Q: What does GGA-PBEsol give for the band of the bend of SiH bonded to three Si (8 modes per cell) beside the reacting site before the step GaCl3(g) → GaCl2* + Cl* (at two bonded surface atoms (bare Si and bare Si)) on otherwise H-covered Si(110) (1.3 nm² cell) (remark: not checked against measurements; rough, from few k-points)?
A: The integrated IR absorption intensity per cell, summed over both in-plane polarisations is 2200 km/mol.

Q: What does GGA-PBEsol give for the band of the antisymmetric Si-N stretch of NH bonded to two Si (one mode per cell) on amorphous Si3N4 with 4.3 F and 4.3 NH per nm² (1.2 nm² supercell) (remark: not checked against measurements; one small patch, and a learned potential made the glass; rough, from few k-points)?
A: The integrated IR absorption intensity per cell, summed over both in-plane polarisations is 290 km/mol.

Task: estimate the r2SCAN+rVV10 result for the band of the torsion of OH bonded to Hf (one mode per cell) at the reacting site before the step O-H* + O-MoO2Cl* → (O)2MoO2* + HCl (earlier: MoO2Cl2 binds at O-H and loses Cl as HCl) on hydroxylated monoclinic HfO2(-111) slab carrying 2.3 bridging and 2.3 terminal OH groups per square nanometer (1.3 nm² supercell) (remark: not checked against measurements; other bonds also changed, which the equation doesn't show).
Answer: surface-normal component of the infrared intensity per cell 31 km/mol

Q: What does GGA-PBEsol give for the band of the O-H stretch of OH bonded to Hf and Si (one mode per cell) at the reacting site before the step Hf-O-H* + Hf(NMe2)4 → Hf-O-Hf(NMe2)3* + HNMe2 (earlier: HfCl4 binds at O-H and loses Cl as HCl, then H2O replaces the grafted group's Cl with OH, releasing HCl (three times)) on α-cristobalite SiO2(101) with 4.9 single silanols per nm² (1.6 nm² cell) (remark: not checked against measurements)?
A: The surface-normal component of the infrared intensity per cell is 23 km/mol.

Task: estimate the r2SCAN+rVV10 result for the band of the antisymmetric Mo-F stretch of F bonded to Mo (one mode per cell) at the reacting site after the step O-H* + O-MoF5* → (O)2MoF4* + HF (earlier: MoF6 binds at O-H and loses F as HF) on hydroxylated (0001) surface of α-Al2O3 at a bridging OH coverage of 15.3 nm⁻² (1.4 nm² supercell) (remark: not checked against measurements; the product may have lower forms; less sure, as it couples to atoms that were held).
Answer: surface-normal component of the infrared intensity per cell 0.1 km/mol

Q: What does GGA-PBEsol give for the band of the antisymmetric C-H stretch of CH2 bonded to C and three Mo (one mode per cell) at the reacting site before the step Et* → CH2=CH2* + H* (earlier: Et is adsorbed alone) on clean Mo(110) surface (1.1 nm² supercell) (remark: not checked against measurements)?
A: The surface-normal component of the infrared intensity per cell is 0.0 km/mol.

Q: What does r2SCAN+rVV10 give for the band of the Ru-C stretch of CH2 bonded to C and three Ru (mixed with the skeletal bend at Ru bonded to C and 9 Ru; one mode per cell) at the reacting site before the step Et* + H* → C2H6 (earlier: C2H6 dissociates at a bond to H) on clean Ru(0001) surface (1.0 nm² supercell) (remark: not checked against measurements)?
A: The surface-normal component of the infrared intensity per cell is 0.2 km/mol.

Q: What does GGA-PBEsol give for the band of the bend of OH bonded to Ga (one mode per cell) at the reacting site after the step O-SiH2(NHtBu)* + H2O → O-SiH2(OH)* + tBuNH2 (earlier: SiH2(NHtBu)2 binds at O-H and loses NHtBu as tBuNH2) on amorphous InGaZnO4 with 6.9 OH per nm² (1.2 nm² cell) (remark: not checked against measurements; one small patch, and a learned potential made the glass; the product may have lower forms; rough, from few k-points)?
A: The integrated IR absorption intensity per cell, summed over both in-plane polarisations is 130 km/mol.

Task: estimate the GGA-PBEsol result for the band of the rock of CH3 bonded to N (the 2nd highest in wavenumber of 3 such; 3 modes per cell) at the reacting site after the step N-H* + Hf(NMe2)4 → N-Hf(NMe2)3* + HNMe2 on AlN(10-10) with all Al on-top sites singly occupied by NH2 and all N on-top sites by H (0.9 nm² supercell) (remark: not checked against measurements; the product may have lower forms; rough, from few k-points).
Answer: integrated IR absorption intensity per cell, summed over both in-plane polarisations 82 km/mol